Computed values

## cubic La6Al2O in Fm-3m, uniaxial strain ∥ [110]: +0.75%
MACE-MPA-0 (machine-learned potential) results
energy relative to the unstrained structure: 0.264 meV per atom
σ (uniaxial, tension positive): 0.403 GPa

## tetragonal KAuC2 in P42/mmc, +2.4% (001) biaxial strain
WC results
energy relative to the unstrained structure: 18.44 meV per atom
average in-plane stress (tensile positive): 4.826 GPa

## 1T-PtS2, +1.5% (10-10) biaxial strain
r2SCAN+D3(BJ) results
energy relative to the unstrained structure: 2.987 meV per atom
average in-plane stress (tensile positive): 1.705 GPa

## trigonal HfRuI6 in P-31m, -1.5% (0001) biaxial strain
DFT-LDA results
energy relative to the unstrained structure: 1.499 meV per atom
average in-plane stress (tensile positive): -0.514 GPa

## tetragonal Zn2GeSiN4 in I-4, -3% (001) biaxial strain
PET-MAD-S 1.6 (machine-learned potential) results
energy relative to the unstrained structure: 16.70 meV per atom
average in-plane stress (tensile positive): -8.608 GPa

## tetragonal GaB2N2P in I-4m2, -1.5% (110) biaxial strain, out-of-plane dimension fixed
DFT (PBEsol) results
energy relative to the unstrained structure: 7.342 meV per atom
average in-plane stress (tensile positive): -8.354 GPa

## orthorhombic KTe in Pbam, -1.6% (001) biaxial strain
DFT (PBEsol) results
energy relative to the unstrained structure: 1.870 meV per atom
average in-plane stress (tensile positive): -0.561 GPa

## monoclinic CuNiGe3O8 in Cm, -1.5% (100) biaxial strain
HSE06 hybrid DFT results
remark: doubtful: two programs disagree under PBEsol
energy relative to the unstrained structure: 6.706 meV per atom

## rhombohedral Mg3N2 in R-3c, uniaxial strain ∥ [0001]: +0.5%
DFT (PBEsol) results
energy relative to the unstrained structure: 0.149 meV per atom
σ (uniaxial, tension positive): 0.869 GPa

## orthorhombic WMoO4 in Cmmm, uniaxial strain ∥ [001]: -2.25%
r2SCAN meta-GGA results
remark: doubtful
energy relative to the unstrained structure: 7.526 meV per atom

## FeAsTe in P21/c, -3% uniaxial strain along [010]
N12 results
energy relative to the unstrained structure: 15.65 meV per atom
σ (uniaxial, tension positive): -9.883 GPa

## 2H-WSe2 in P63/mmc, uniaxial strain ∥ [11-20]: +1.5%
rev-vdW-DF2 results
energy relative to the unstrained structure: 2.458 meV per atom
σ (uniaxial, tension positive): 2.562 GPa

## rhombohedral AlBNAs in R3m, -3% (11-20) biaxial strain
DFT (PBEsol) results
energy relative to the unstrained structure: 27.14 meV per atom
average in-plane stress (tensile positive): -11.94 GPa

## Ti6SeO5 in P-62m, -1% biaxial strain in the (10-10) plane
GFN1-xTB (tight binding) results
energy relative to the unstrained structure: 2.158 meV per atom
average in-plane stress (tensile positive): -3.048 GPa

## tetragonal RuCoNiAl3 in P4mm, +2% (001) biaxial strain
r2SCAN meta-GGA results
energy relative to the unstrained structure: 10.53 meV per atom
average in-plane stress (tensile positive): 6.755 GPa

## CdSe in P42/mnm, +1.2% shear strain between [110] and [001]
WC results
energy relative to the unstrained structure: 0.128 meV per atom
shear stress component: 0.110 GPa

## palladinite (PdO), +3% [001] uniaxial strain, lateral dimensions fixed
r2SCAN0 results
energy relative to the unstrained structure: 13.55 meV per atom
σ (uniaxial, tension positive): 11.60 GPa

## Mn2RhB2 in Cmmm, +3% shear strain between [010] and [001]
HSE12s results
remark: doubtful
energy relative to the unstrained structure: 3.846 meV per atom
shear stress component: 3.661 GPa

## cubic TaNiGa in F-43m, -1% (001) biaxial strain
optB88-vdW results
energy relative to the unstrained structure: 2.969 meV per atom
average in-plane stress (tensile positive): -3.021 GPa

## tetragonal NbAs in I41md, -1.2% (100) biaxial strain
HISS+SOC results
energy relative to the unstrained structure: 5.174 meV per atom
average in-plane stress (tensile positive): -3.974 GPa

## tetragonal Cu2HgPbS4 in I-42m, +1% (001) biaxial strain
PET-OMat-S (machine-learned potential) results
energy relative to the unstrained structure: 0.733 meV per atom
average in-plane stress (tensile positive): 0.537 GPa

## hexagonal MgMoN2 in P63/mmc, under +2.25% shear between [0001] and [11-20]
r2SCAN meta-GGA results
energy relative to the unstrained structure: 2.760 meV per atom
shear stress component: 4.072 GPa

## orthorhombic Zn3Se2Te in Imm2, +3% (001) biaxial strain, out-of-plane dimension fixed
r2SCAN meta-GGA results
energy relative to the unstrained structure: 16.87 meV per atom
average in-plane stress (tensile positive): 3.430 GPa

## tetragonal PbO2 in I41/amd, -3% (100) biaxial strain
PET-MAD-S 1.6 (machine-learned potential) results
energy relative to the unstrained structure: 20.38 meV per atom
average in-plane stress (tensile positive): -7.280 GPa

## beta-BaZrF6, +3% (001) biaxial strain, out-of-plane dimension fixed
mBEEF results
energy relative to the unstrained structure: 13.13 meV per atom
average in-plane stress (tensile positive): 4.673 GPa

## tetragonal Si2CGe in I-42d, -2.25% (001) biaxial strain
DFT-LDA results
energy relative to the unstrained structure: 11.81 meV per atom
average in-plane stress (tensile positive): -5.910 GPa

## tetragonal AlAs in P42/mnm, uniaxial strain ∥ [110]: -2.4%
DFT-LDA results
energy relative to the unstrained structure: 2.931 meV per atom
σ (uniaxial, tension positive): -1.596 GPa

## ZrAuCu4 in F-43m, -0.8% biaxial strain in the (111) plane
PET-MAD-S 1.6 (machine-learned potential) results
energy relative to the unstrained structure: 1.479 meV per atom
average in-plane stress (tensile positive): -2.189 GPa

## trigonal GeSi2 in P3m1, uniaxial strain ∥ [0001]: +1.2%
WC results
energy relative to the unstrained structure: 1.538 meV per atom
σ (uniaxial, tension positive): 1.973 GPa

## Al4NAs3 in Amm2, +3% biaxial strain in the (010) plane
r2SCAN meta-GGA results
energy relative to the unstrained structure: 17.43 meV per atom
average in-plane stress (tensile positive): 4.707 GPa

## antiperovskite Ca3SnO, +1.5% (111) biaxial strain, out-of-plane dimension fixed
vdW-DF2 results
energy relative to the unstrained structure: 4.125 meV per atom
average in-plane stress (tensile positive): 1.896 GPa

## monoclinic Cd2Si2PSbAs2 in C2, uniaxial strain ∥ [010]: +1%
PET-MAD-S 1.6 (machine-learned potential) results
energy relative to the unstrained structure: 0.415 meV per atom
σ (uniaxial, tension positive): 0.570 GPa